Calculated properties

With DFT (PBEsol), we obtain for the band of the umbrella of CH3 bonded to O (2 modes per cell) at the reacting site after the step O-Hf(OMe)3* → O-HfH(OMe)2* + H2C=O (earlier: Hf(OMe)4 monomer binds at O-H and loses OMe as MeOH) on hydroxylated α-cristobalite SiO2(101) (single silanols, 4.9 OH/nm²) (cell area 1.6 nm²) (remark: not checked against measurements; another conformer than in r2SCAN+rVV10; the product may have lower forms) an infrared intensity per cell for polarization perpendicular to the surface of 3.2 km/mol.

With DFT (PBEsol), we obtain for the band of the symmetric C-H stretch of CH3 bonded to Ga (one mode per cell) at the reacting site before the step AlMe2* → AlMe* + Me* (earlier: AlMe3 monomer dissociates at its bond to Me) on pristine amorphous InGaZnO4 (cell area 1.2 nm²) (remark: not checked against measurements; one small patch, and a learned potential made the glass; rough, from few k-points) an IR intensity per cell summed over both in-plane directions of 2.5 km/mol.

With DFT (PBEsol), we obtain for the band of the antisymmetric Sn-H stretch of SnH3 bonded to Si (one mode per cell) at the reacting site after the step SnH4(g) → SnH3* + H* (at two bonded surface atoms (bare Si and bare Si)) on otherwise H-covered Si(110) (1.3 nm² cell) (remark: not checked against measurements; the product may have lower forms; rough, from few k-points) an IR intensity per cell summed over both in-plane directions of 260 km/mol.

With DFT (PBEsol), we obtain for the band of the antisymmetric Hf-N stretch of NH2 bonded to Hf (mixed with the motion of the slab's own bonds; the higher in wavenumber of 2 such; one mode per cell) at the reacting site after the step N-H* + N-Hf(NH2)3* → (N)2Hf(NH2)2* + NH3 (earlier: HfCl4 binds at N-H and loses Cl as HCl, then NH3 replaces the grafted group's Cl with NH2, releasing HCl (three times)) on β-Si3N4(0001) with 6.0 NH2 and 6.0 NH per nm² (1.5 nm² cell) (remark: not checked against measurements; the product may have lower forms; less sure, as it couples to atoms that were held) an infrared intensity per cell for polarization perpendicular to the surface of 1.8 km/mol.

With DFT (PBEsol), we obtain for the band of the antisymmetric Si-C stretch of CH3 bonded to Si (mixed with the rock of CH3 bonded to Si; 2 modes per cell) at the reacting site after the step N-H* + SiMe3(NMe2) → N-SiMe3* + HNMe2 on AlN(10-10) fully covered with Al–NH2 and N–H groups (one adsorbate per top-layer Al or N) (cell area 0.9 nm²) (remark: not checked against measurements; the product may have lower forms; rough, from few k-points) an IR intensity per cell summed over both in-plane directions of 35 km/mol.

With DFT (PBEsol), we obtain for the band of the C-H stretch of CH3 bonded to two Mo and Pt (the highest in wavenumber of 3 such; one mode per cell) at the reacting site after the step Pt(MeCp)Me3 → Pt(MeCp)Me2* + Me* on pristine Mo(110) slab (cell area 1.1 nm²) (remark: not checked against measurements; other bonds also changed, which the equation doesn't show; the product may have lower forms) an infrared intensity per cell for polarization perpendicular to the surface of 0.5 km/mol.

With r2SCAN+rVV10, we obtain for the band of the symmetric Ru-Si stretch of Si bonded to three Ru (one mode per cell) at the reacting site after the step SiH2Cl* → SiH2* + Cl* (earlier: SiH2Cl2 dissociates at its bond to Cl) on pristine Ru(0001) slab (cell area 1.0 nm²) (remark: not checked against measurements; two H had left the Si atom beforehand, which the equation doesn't show; the product may have lower forms) an infrared intensity per cell for polarization perpendicular to the surface of 0.1 km/mol.

With rev-vdW-DF2, we obtain for the band of the bend of SiH bonded to two Ge and Si (2 modes per cell) at the reacting site after the step SiH2Cl2(g) → SiHCl2* + H* (at the two atoms of one dimer (bare Si and bare Si)) on clean Si0.25Ge0.75(001)(2×1) (cell area 2.5 nm²) (remark: not checked against measurements; the product may have lower forms) an infrared intensity per cell for polarization perpendicular to the surface of 0.7 km/mol.

Calculations on the band of the C-H stretch of CH2 bonded to Al and C (the higher in wavenumber of 2 such; one mode per cell) at the reacting site after the step O-H* + AlEt3 → O-AlEt2* + C2H6 on hydroxylated monoclinic HfO2(-111), with 2.3 terminal OH and 2.3 bridging OH per nm² (1.3 nm² cell) with r2SCAN+rVV10 (remark: not checked against measurements; the product may have lower forms) yield an infrared intensity per cell for polarization perpendicular to the surface of 8.1 km/mol.

Calculations on the band of the bend of SH bonded to Ge (one mode per cell) at the reacting site after the step S-H* + MoO2Cl2 → S-MoO2Cl* + HCl on fully passivated Ge(100)-2×1 with one SH on each dimer atom along one side of the row and one H on each along the other (cell area 1.3 nm²) with DFT (PBEsol) (remark: not checked against measurements; the product may have lower forms) yield an infrared intensity per cell for polarization perpendicular to the surface of 0.6 km/mol.

Calculations on the band of the bend of OH bonded to two Al (mixed with the rock of CH3 bonded to Si; the 3rd highest in wavenumber of 3 such; 5 modes per cell) at the reacting site before the step O-SiMe3* + Al2Me6 → O-Al2Me5* + SiMe4 (earlier: SiMe3(NMe2) binds at O-H and loses NMe2 as HNMe2) on hydroxyl-terminated α-Al2O3(0001) (15.3 μ-OH/nm²) (cell area 1.4 nm²) with r2SCAN+rVV10 (remark: not checked against measurements) yield an infrared intensity per cell for polarization perpendicular to the surface of 26 km/mol.

Calculations on the band of the Mo-O stretch of O bonded to Mo and three Ti (mixed with the symmetric Ti-O stretch of O bonded to Mo and three Ti; one mode per cell) at the reacting site after the step O-H* + MoO2Cl2 → O-MoO2Cl* + HCl on TiN(111) with a full layer of O on the sites of the next N layer and H on one O in three (cell area 0.9 nm²) with r2SCAN+rVV10 (remark: not checked against measurements; an idealized termination; the product may have lower forms) yield an infrared intensity per cell for polarization perpendicular to the surface of 0.1 km/mol.

With DFT (PBEsol), we obtain for the band of the antisymmetric C-H stretch of CH3 bonded to Si (6 modes per cell) at the reacting site after the step SiMe3(NMe2) → SiMe3* + NMe2* on bare GaAs(110) (1.4 nm² cell) (remark: not checked against measurements; the product may have lower forms; rough, from few k-points) an IR intensity per cell summed over both in-plane directions of 14 km/mol.

Calculations on the band of the bend of OH bonded to Hf and two La (the highest in wavenumber of 4 such; one mode per cell) at the reacting site after the step O-HfCl3* + H2O → O-HfCl2(OH)* + HCl (earlier: HfCl4 binds at O-H and loses Cl as HCl) on hydroxylated hexagonal La2O3(0001), with 10.0 OH per nm² (1.2 nm² cell) with DFT (PBEsol) (remark: not checked against measurements; one of several forms of this termination; the product may have lower forms) yield an infrared intensity per cell for polarization perpendicular to the surface of 35 km/mol.

With DFT (PBEsol), we obtain for the band of the symmetric Rh-C stretch of CH3 bonded to two Rh (one mode per cell) at the reacting site after the step OMe* → O* + CH3* (earlier: OMe is adsorbed alone) on bare Rh(111) (1.0 nm² cell) (remark: not checked against measurements; the product may have lower forms) an infrared intensity per cell for polarization perpendicular to the surface of 0.2 km/mol.

With r2SCAN+rVV10, we obtain for the band of the Hf-N stretch of N bonded to two C and Hf (mixed with the rock of CH3 bonded to C; 2 modes per cell) at the reacting site after the step Si-H* + Hf(NEtMe)4 → Si-Hf(NEtMe)3* + HNEtMe on Si0.5Ge0.5(100)-(2×1), with one H on each dimer atom (1.2 nm² cell) (remark: not checked against measurements; one random arrangement of the alloy; the product may have lower forms) an infrared intensity per cell for polarization perpendicular to the surface of 1.1 km/mol.